Computed values

Q: What does GGA-PBE give for the (100) facet of tetragonal tin monophosphide (11.6 Å thick) (remark: doubtful)?
A: The density of states within about 0.2 eV of the Fermi level is 0.301 states/eV per atom.

Q: What does r²SCAN give for the (101) facet of tetragonal RhPb2 (I4/mcm) (11.2 Å thick)?
A: The density of states within about 0.2 eV of the Fermi level is 0.618 states/eV per atom.

Task: estimate the GGA-PBE result for the (100) facet of orthorhombic CoNi2Si6 (Immm) (7.6 Å thick) (remark: doubtful).
Answer: density of states within about 0.2 eV of the Fermi level 0.255 states/eV per atom

Q: What does GGA-PBE give for the (10-10) facet of stumpflite (PtSb) (7.3 Å thick)?
A: The density of states within about 0.2 eV of the Fermi level is 0.743 states/eV per atom.

Task: estimate the GGA-PBEsol result for the (110) facet of tetragonal NbRu2Al (P4/mmm) (4.3 Å thick).
Answer: density of states within about 0.2 eV of the Fermi level 0.901 states/eV per atom

Q: What does PW91 give for the (110) surface of CsCl-type MgRh (Pm-3m) (8.7 Å film)?
A: The density of states within about 0.2 eV of the Fermi level is 0.868 states/eV per atom.

Task: estimate the optB88-vdW result for the (11-20) facet of sudburyite (palladium monoantimonide) (P6_3/mmc) (4.1 Å thick).
Answer: density of states within about 0.2 eV of the Fermi level 0.611 states/eV per atom

Q: What does rSCAN give for a two-dimensional crystal of rhombohedral NbSTe (R3m) (3 monolayers)?
A: The density of states within about 0.2 eV of the Fermi level is 1.037 states/eV per atom.

Task: estimate the GGA-PBE result for the (110) surface of CuSn4 (Ccce) (8.5 Å film).
Answer: density of states within about 0.2 eV of the Fermi level 0.433 states/eV per atom

Task: estimate the GGA-PBE result for the (110) surface of Pt (Fm-3m) (6.9 Å film).
Answer: density of states within about 0.2 eV of the Fermi level 1.841 states/eV per atom

Q: What does GGA-PBE give for the (010) facet of orthorhombic TiNbSi4 (Amm2) (5.3 Å thick)?
A: The density of states within about 0.2 eV of the Fermi level is 0.684 states/eV per atom.

Q: What does r²SCAN give for the (010) surface of IrPtSi2 (P21/m) (7.1 Å film)?
A: The density of states within about 0.2 eV of the Fermi level is 0.413 states/eV per atom.

Q: What does GGA-PBEsol give for hexagonal Mn3Sn (P6_3/mmc) (remark: doubtful)?
A: The density of states within about 0.2 eV of the Fermi level is 0.961 states/eV per atom and the spin polarisation near the Fermi level is 17.75 %.

Q: What does SCAN give for a (11-20)-oriented film of tantalum(III) nitride (TaN) (~10 Å thick, outermost Ta replaced by Mo)?
A: The density of states within about 0.2 eV of the Fermi level is 0.451 states/eV per atom.

Task: estimate the GGA-PBEsol result for the (001) facet of orthorhombic platinum monosilicide (11.8 Å thick).
Answer: density of states within about 0.2 eV of the Fermi level 0.289 states/eV per atom

Task: estimate the GGA-PBE result for the (100) facet of FeB-type titanium monosilicide (Pnma) (6.5 Å thick) (remark: doubtful).
Answer: density of states within about 0.2 eV of the Fermi level 0.582 states/eV per atom